First-principles data

We ran HSE06 on Co on the Ga site (CoGa) in monoclinic InGaZnO$_4$ (IGZO) (space group P2/m, monoclinic) (Ga and Zn ordered in rows, charge +1, spin 3/2, about Cs symmetry, nucleus: In with 6 O at 2.15 to 2.31 Å, 3.68 Å from the atom with the most spin) (remark: the ground state is unsure; the isotropic part lacks core polarization) and found that its isotropic ¹¹⁵In hyperfine coupling a is 6.03 MHz and its axial ¹¹⁵In hyperfine coupling b (A∥ = a + 2b) is 0.24 MHz.
We ran HSE06 on the O self-interstitial (O$_\text{i}$) in bixbyite indium(III) oxide (space group Ia$\bar{3}$, cubic) (charge +1, spin 1/2, about C1 symmetry, nucleus: In with 5 O at 2.07 to 2.20 Å, 2.92 Å from the atom with the most spin) (remark: the isotropic part lacks core polarization) and found that its isotropic ¹¹⁵In hyperfine coupling a is -4.08 MHz and its axial ¹¹⁵In hyperfine coupling b (A∥ = a + 2b) is 1.74 MHz.